[r²SCAN] orthorhombic PuPaRbO6 [Imma]: Pu 6d electron count per atom (filled states) = 1.5, occupied Pu 6d band center relative to the valence band maximum = -3.99 eV, Pu 5f electron count per atom (filled states) = 4.7, occupied Pu 5f band center relative to the valence band maximum = -2.14 eV, O 2p electron count per atom (filled states) = 4.5, occupied O 2p band center relative to the valence band maximum = -2.91 eV
[r²SCAN] rhombohedral bismuth sesquioxide [R-3c]: m_h* (ab plane) = 0.92 m₀, effective hole mass along the crystallographic c axis = 4.1 m₀
[r²SCAN] monoclinic Rh2Ti6N [P21/c]: average net Bader charge per Ti atom = 1.17 e, average net Bader charge per Rh atom = -2.49 e, average net Bader charge per N atom = -1.94 e
[r²SCAN] VIrGa [P-62m] (remark: metallic, and in good metals electrons carry most of the heat): B/G = 2.19, longitudinal elastic wave velocity (v_l) = 5.23 km/s, S-wave velocity V_S = 2.78 km/s, average speed of sound = 3.11 km/s, T_Debye = 384 K, κ_min = 1.0 W m⁻¹ K⁻¹
[r²SCAN] tetragonal Rh3Nb2Ca [P4/mmm]: minimum niobium–rhodium bond distance d_min = 2.64 Å, first-neighbor distance r(Ca–Ca) = 3.14 Å
[r²SCAN] tetragonal Be4FrAs3 [P4/mmm]: minimum beryllium–arsenic bond distance d_min = 2.26 Å, minimum francium–arsenic bond distance d_min = 3.76 Å
[r²SCAN] orthorhombic IrNbGe [Pnma]: average net Bader charge per Nb atom = 1.29 e, average net Bader charge per Ir atom = -1.15 e, average net Bader charge per Ge atom = -0.15 e
[r²SCAN] tetragonal AlGa2Sc [P4/mmm]: ε_2 at 3 eV excluding the intraband (Drude) term = 15, ε_2 at 5 eV excluding the intraband (Drude) term = 11
[r²SCAN] orthorhombic AuSrBaSi3 [Fmmm]: ε_2 at 3 eV excluding the intraband (Drude) term = 12, ε_2 at 5 eV excluding the intraband (Drude) term = 7.0
[r²SCAN] Dy2Ni2In [Cmmm]: shear modulus = 39.5 GPa, Young's modulus = 103 GPa, negative ratio of transverse to axial strain = 0.30, crystal density = 9.24 g/cm3, bulk modulus (K) = 85.5 GPa, Ranganathan–Ostoja-Starzewski anisotropy index = 0.83
[r²SCAN] tetragonal InCoMn2C [P4/mmm]: CIELAB lightness = 69, CIELAB a* = 5, colour coordinate b* = -1, chroma in the CIE L*a*b* colour space = 5
[r2SCAN+rVV10] rhombohedral Np3LaRb4S8 [R-3m]: Np magnetic moment = 3.67 Bohr magnetons
[r2SCAN with spin–orbit coupling] Sr2BiAlO6 [Fm-3m]: hole-band spin splitting = 0.00 meV, VB spin-splitting coefficient α = 0.00 eV Å, conduction-band spin splitting = 0.00 meV, conduction-band spin-splitting coefficient α = 0.00 eV Å
[r2SCAN+rVV10 shifted to the HSE06 gap] triclinic C8H5BrO4 [P-1]: RI (long-wavelength limit) = 1.83, electronic part of the relative permittivity (ε_el) = 3.34, RI at 589 nm = 1.89, birefringence in the long-wavelength limit = 0.461, Δn at 589 nm = 0.516, Abbe number = 19
[HSE] CsSr2PaS5 [Immm]: calculated E_gap = 2.5 eV
[r²SCAN] trigonal Au3Mg2Sc [P-3m1]: elastic constant C11 = 156 GPa, elastic constant C12 = 76.2 GPa, elastic constant C13 = 64.6 GPa, elastic constant C33 = 174 GPa, elastic constant C44 = 30.1 GPa, elastic constant C14 = 13.5 GPa
[r²SCAN] orthorhombic ZnPd2Sc2 [Immm]: ⟨V_Bader⟩(Sc) = 11.8 Å3, ⟨V_Bader⟩(Pd) = 24.4 Å3, ⟨V_Bader⟩(Zn) = 17.5 Å3
[r²SCAN] monoclinic Sn2Ag2Ba3 [C2/m]: ρ × λ (worst axis) = 106 ×10⁻¹⁶ Ω m²
[r²SCAN] orthorhombic RuLa2Ge3 [Fmmm]: EFG V_zz (Ru) = 10.7 ×10²¹ V/m², Ru quadrupolar asymmetry parameter η_Q = 0.18, absolute value of eQV_zz/h at the ruthenium nucleus = 119 MHz, highest Ru NQR frequency = 35.4 MHz
[r²SCAN] orthorhombic Al3Y2Ge [Pmm2]: small-sphere absorption in water over the 400–700 nm range = 14 μm²/μm³, small-sphere absorption in water over the 700–1350 nm range = 3.8 μm²/μm³
[r²SCAN] SrRhO3 [Pnma]: Rh magnetic moment = 0.50 Bohr magnetons
[r2SCAN+U] triclinic Fe3Pb8F24 [P-1]: average net Bader charge per Pb atom = 1.63 e, average net Bader charge per Fe atom = 1.96 e, average net Bader charge per F atom = -0.79 e
[r²SCAN] SrCa2F7 [C2/m]: calculated E_gap = 1.7 eV
[r2SCAN+rVV10] monoclinic Sn5PbCl12 [C2/m]: Cl 3p electron count per atom (filled states) = 5.4, occupied Cl 3p band center relative to the valence band maximum = -2.68 eV
[r²SCAN] Zr3PdPt2InAl2 [Amm2]: reflectance (λ = 450 nm) = 51 %, reflectance (λ = 550 nm) = 57 %, reflectance (λ = 633 nm) = 59 %, reflectance (λ = 650 nm) = 58 %
[r²SCAN] tetragonal Pd9Zr2Te [P4/mmm]: Zr 4d PDOS at E_F (states/eV/Zr atom) = 0.41, Pd 4d PDOS at E_F (states/eV/Pd atom) = 0.30, Te 5s PDOS at E_F (states/eV/Te atom) = 0.024, Te 5p PDOS at E_F (states/eV/Te atom) = 1.37
[r²SCAN] triclinic W3ZnK4O12 [P-1]: shear modulus = 14.0 GPa, Young's modulus = 36.4 GPa, negative ratio of transverse to axial strain = 0.30, crystal density = 4.53 g/cm3, bulk modulus (K) = 29.9 GPa, Ranganathan–Ostoja-Starzewski anisotropy index = 0.84
[r²SCAN] tetragonal Zn4Ca [I4/mmm]: ρ × λ (worst axis) = 10.6 ×10⁻¹⁶ Ω m²
[r2SCAN+U] monoclinic FeBi3O7 [P21]: ΔE to next VB (same spin) = 0.32 eV
[r2SCAN+rVV10] monoclinic CHLiO2 [C2/c] (remark: elastically unstable): crystal density = 1.49 g/cm3
[r²SCAN] orthorhombic InNb2Hf [Imm2]: CIELAB lightness = 77, CIELAB a* = 4, colour coordinate b* = 2, chroma in the CIE L*a*b* colour space = 5
[r²SCAN] tetragonal Tc2NbZr [P4/mmm]: mean atomic volume = 17 Å³/atom